DFT results

Task: estimate the PBEsol on HSE06 geometries result for F on O's site in alpha-Al2O3 in R-3c (charge 0, spin 1/2, about C2 symmetry, nucleus: Al with 6 O at 1.82 to 1.99 Å, 2.76 Å from the atom with the most spin, mean of 2 alike) (remark: this charge is never the stable one).
Answer: ²⁷Al quadrupolar coupling constant -3.17 MHz and spin-up minus spin-down electron count in the atom's Voronoi cell 0.010 electrons

Task: estimate the r²SCAN on HSE06 geometries result for a substitutional carbon impurity at the nitrogen site in 2H-aluminium nitride (charge 0, spin 1/2, about Cs symmetry, nucleus: Al with 4 N at 1.89 to 1.92 Å, 4.79 Å from the atom with the most spin).
Answer: ²⁷Al quadrupolar coupling constant 2.96 MHz and spin-up minus spin-down electron count in the atom's Voronoi cell 0.006 electrons